Computed values

Task: estimate the r²SCAN with HSE06 band edges result for Pb on Bi's site in LuBiO3 (Pnma) (in the growth that favours it most).
Answer: formation energy with Fermi level at valence band top (charge +1) -0.07 eV

Task: estimate the r²SCAN with HSE06 band edges result for O-site C in quartz-type BAsO4 (P3_121) (6c position, (x, y, z) = (0.13, 0.72, 0.29), growth chemical potentials minimizing the defect's E_form).
Answer: formation energy with Fermi level at valence band top (charge +3) -0.53 eV

Q: What does r²SCAN with HSE06 band edges give for the O self-interstitial in B-type Sc2O3 (C2/m) (at the allowed chemical potentials that minimize its formation energy)?
A: The formation energy with Fermi level at valence band top (charge +2) is 0.95 eV.

Q: What does r²SCAN+rVV10 with HSE06 band edges give for Mn on Mg's site in CuMgInTe3 (Cm) (in the growth that favours it most)?
A: The formation energy with Fermi level at valence band top (charge +1) is 0.48 eV and the formation energy with Fermi level at valence band top (charge 0) is 0.03 eV.

Q: What does r²SCAN with HSE06 band edges give for W on Ta's site in HoTaO4 (C2/c) (in the growth that favours it most) (remark: further charges may be stable)?
A: The formation energy with Fermi level at valence band top (charge +1) is -3.54 eV, the formation energy with Fermi level at valence band top (charge 0) is 0.45 eV, the formation energy with Fermi level at valence band top (charge -1) is 5.16 eV and the formation energy with Fermi level at valence band top (charge -2) is 10.66 eV.

Task: estimate the r²SCAN with HSE06 band edges result for vanadium-site Si in V2O3(SeO4)2 (C2/c) (chemical potentials set by the host's decomposition products).
Answer: formation energy with Fermi level at valence band top (charge +3) -1.35 eV, formation energy with Fermi level at valence band top (charge +2) -0.86 eV, formation energy with Fermi level at valence band top (charge 0) 2.75 eV and formation energy with Fermi level at valence band top (charge -1) 5.78 eV

Q: What does r²SCAN+rVV10 with HSE06 band edges give for Ba-site La in Ba2OTe (P4/nmm) (2a site (0.75, 0.25, 0), most favorable growth conditions for the defect) (remark: further charges may be stable)?
A: The formation energy with Fermi level at valence band top (charge +1) is -2.53 eV and the formation energy with Fermi level at valence band top (charge 0) is 0.06 eV.

Task: estimate the r²SCAN with HSE06 band edges result for a S-on-O antisite defect in Y3ONS2 (C2/m) (at the allowed chemical potentials that minimize its formation energy).
Answer: formation energy with Fermi level at valence band top (charge +1) 0.91 eV and formation energy with Fermi level at valence band top (charge 0) 1.54 eV

Q: What does r²SCAN with HSE06 band edges give for Zn-site Co in ZnPtF6 (R-3) (at the allowed chemical potentials that minimize its formation energy) (remark: further charges may be stable)?
A: The formation energy with Fermi level at valence band top (charge 0) is 0.00 eV.

Q: What does r²SCAN with HSE06 band edges give for Nb-site W in BaNb2O6 (Pbam) (at the allowed chemical potentials that minimize its formation energy) (remark: further charges may be stable)?
A: The formation energy with Fermi level at valence band top (charge +1) is -3.13 eV.

Q: What does r²SCAN with HSE06 band edges give for a vacant O site in Ba2MgSi2O7 (C2/c) (8f (0.2, 0.16, 0.77), growth conditions giving the lowest defect formation energy) (remark: further charges may be stable)?
A: The formation energy with Fermi level at valence band top (charge +2) is -5.35 eV, the formation energy with Fermi level at valence band top (charge +1) is -2.11 eV and the formation energy with Fermi level at valence band top (charge 0) is 1.01 eV.

Task: estimate the r²SCAN+rVV10 with HSE06 band edges result for In-site Mn in Na3Tm2InSe6 (C2/m) (at the allowed chemical potentials that minimize its formation energy).
Answer: formation energy with Fermi level at valence band top (charge +1) -0.35 eV, formation energy with Fermi level at valence band top (charge 0) 0.21 eV and formation energy with Fermi level at valence band top (charge -1) 1.10 eV